DFT results

1. ScInNb2S4Se4 (Cm), sheet, 2 layers: PBE+D3(BJ) average nearest-neighbour interatomic distance 2.506 Å, thickness t measured between outermost atomic centres 9.026 Å, average spacing between neighboring layers 5.870 Å
2. Ge2SiC (P3m1), (11-20) surface, 3.6 Å film: DFT (PBE) average nearest-neighbour interatomic distance 1.999 Å, slab thickness between the outermost nuclei 2.814 Å, shortest interatomic distance 1.867 Å
3. (1 0 0)-oriented ordered Ga0.5Al0.5P surface (P-4m2, No. 115), thickness t = 5.8 Å: DFT (PBE) average nearest-neighbour interatomic distance 2.358 Å, slab thickness between the outermost nuclei 4.311 Å, shortest interatomic distance 2.331 Å
4. (11-20)-oriented ferroelectric LiNbO3 surface, thickness t = 10.3 Å: DFT (PBEsol) average nearest-neighbour interatomic distance 1.878 Å, slab thickness between the outermost nuclei 9.626 Å, shortest interatomic distance 1.767 Å
5. Ta2O5 (Pmmn), (010) surface, 6.5 Å film: DFT (r2SCAN) average nearest-neighbour interatomic distance 1.928 Å, slab thickness between the outermost nuclei 4.537 Å, shortest interatomic distance 1.881 Å
6. (1 1 0)-oriented rock-salt TiN surface (Fm-3m, No. 225), thickness t = 6.0 Å: DFT (PBE) average nearest-neighbour interatomic distance 2.010 Å, slab thickness between the outermost nuclei 4.436 Å, shortest interatomic distance 1.975 Å
7. (1 1 1)-oriented L12 Cu3Au surface (Pm-3m, No. 221), thickness t = 6.4 Å: DFT (r2SCAN) average nearest-neighbour interatomic distance 2.585 Å, slab thickness between the outermost nuclei 4.404 Å, shortest interatomic distance 2.555 Å
8. BaSnO2 (P21/c), (010) surface, 10.9 Å film: DFT (PBEsol) average nearest-neighbour interatomic distance 2.203 Å, slab thickness between the outermost nuclei 8.231 Å, shortest interatomic distance 2.051 Å